With DFT (PBEsol), we obtain for Pt5NiCu4 (P4/mmm) a density of states N(E) averaged over approximately EF ± 0.2 eV of 1.000 states/eV per atom, a spin polarization near EF of -20.45 % and a largest local spin magnetic moment μ_spin of 0.780 μ_B.